{"formula": "Co6Y12Si", "sg": "Im-3, #204", "xc": "r2SCAN", "magnetisation [T]": 0.014, "spin polarisation at Fermi level [%]": 5}
{"formula": "In2SrBa4", "sg": "R-3m, #166", "xc": "r2SCAN", "magnetisation [T]": 0.022, "spin polarisation at Fermi level [%]": 21}
{"formula": "PdRbH2F8", "sg": "P-1, #2", "xc": "r2SCAN", "magnetisation [T]": 0.067}
{"formula": "EuY2S3", "sg": "P-3m1", "xc": "r2SCAN", "magnetisation [T]": 0.61, "spin polarisation at Fermi level [%]": 11}
{"formula": "ordered Sr1.75Ca0.25MnFeO6", "sg": "R3m, #160", "xc": "r²SCAN+U", "magnetisation [T]": 0.58, "spin polarisation at Fermi level [%]": -6}
{"formula": "PuNaCs2Br5", "sg": "Cmc21, #36", "xc": "r²SCAN+U", "magnetisation [T]": 0.20}
{"formula": "Fe3Ta3N", "sg": "Fd-3m, #227", "xc": "r2SCAN", "magnetisation [T]": 0.88, "spin polarisation at Fermi level [%]": 94}
{"formula": "UAc2KO6", "sg": "Pnnm, #58", "xc": "r²SCAN+U", "magnetisation [T]": 0.062}